Relaxed structures from a DFT study of a free-standing (101) film of 8 cation layers cut from polar orthorhombic (Pca21) HfO2; polar axis c, with 1 × (3 O replaced by 2 N) on each face per 36 Å² cell, faces named by its polarization as cut

They can include metastable forms, forms that only their symmetry keeps from distorting, and reference structures, such as a clean host or a free molecule. Many lattices were held, and may come from another functional. Learned potentials proposed many of the starting structures, and made any amorphous part.

A film (16 Hf, 4 N and 26 O atoms), relaxed in r2SCAN+rVV10:
46
Lattice="5.0147 0 0 0 7.2581 0 0 0 27.6" pbc="T T F"
O 2.133 2.243 7.039
O 4.748 2.367 7.018
N 0.125 5.923 7.312
Hf 0.91 0.602 7.459
Hf 0.894 4.01 7.489
O 2.685 4.4 8.285
Hf 3.403 2.283 8.59
N 2.413 0.234 8.823
O 4.866 0.825 9.116
Hf 3.837 5.944 9.061
O 5.004 3.853 9.286
O 2.308 2.503 10.281
Hf 1.361 0.543 10.655
O 2.588 5.443 10.842
O 0.067 6.092 10.792
Hf 1.129 3.966 11.088
O 0.18 2.055 11.49
O 2.732 0.515 12.13
Hf 3.672 5.878 12.544
O 2.457 3.551 12.79
O 5.001 4.311 12.805
Hf 3.865 2.022 12.989
O 4.89 0.072 13.371
O 2.367 5.832 14.085
Hf 1.343 3.935 14.508
O 2.551 1.596 14.679
O 0.002 2.365 14.686
Hf 1.194 0.068 14.899
O 0.239 5.442 15.413
O 2.69 3.808 16.001
Hf 3.677 1.915 16.423
O 2.705 7.061 16.577
O 0.26 0.584 16.682
Hf 3.813 5.297 16.858
O 4.855 3.435 17.268
N 2.629 1.89 18.277
Hf 1.449 7.231 18.313
N 2.264 5.159 18.438
O 4.777 5.931 18.608
Hf 1.152 3.391 18.815
O 0.354 1.338 19.431
Hf 3.421 5.249 20.027
Hf 3.548 1.858 20.055
O 4.749 3.698 20.206
O 2.816 7.197 20.364
O 2.36 3.48 20.582

A film (16 Hf, 4 N and 26 O atoms), relaxed in r2SCAN+rVV10:
46
Lattice="5.0147 0 0 0 7.2581 0 0 0 27.5" pbc="T T F"
O 2.135 2.242 7.019
O 4.75 2.364 6.997
N 0.126 5.92 7.292
Hf 0.912 0.601 7.439
Hf 0.895 4.007 7.467
O 2.682 4.398 8.272
Hf 3.404 2.28 8.57
N 2.417 0.231 8.802
Hf 3.838 5.943 9.041
O 4.87 0.825 9.098
O 5.004 3.849 9.265
O 2.31 2.498 10.26
Hf 1.366 0.533 10.637
O 2.585 5.452 10.827
O 0.067 6.089 10.768
Hf 1.133 3.965 11.057
O 0.188 2.05 11.472
O 2.735 0.515 12.115
Hf 3.673 5.871 12.534
O 2.479 3.551 12.762
O 0.002 4.307 12.773
Hf 3.88 2.008 12.971
O 4.895 0.069 13.344
O 2.377 5.849 14.08
Hf 1.363 3.912 14.464
O 2.542 1.605 14.686
O 0.009 2.353 14.67
Hf 1.17 0.08 14.901
O 0.224 5.416 15.324
O 2.7 3.866 15.959
Hf 3.643 1.934 16.431
O 0.117 0.489 16.628
O 2.596 7.025 16.621
Hf 3.856 5.355 16.754
O 4.822 3.46 17.209
N 2.512 1.96 18.226
Hf 1.44 0.009 18.393
O 2.3 5.089 18.351
O 4.836 5.783 18.576
Hf 1.015 3.414 18.826
O 0.201 1.425 19.253
Hf 3.43 1.852 20.022
Hf 3.395 5.248 19.996
N 2.656 7.176 20.196
O 4.702 3.69 20.305
O 2.28 3.551 20.503
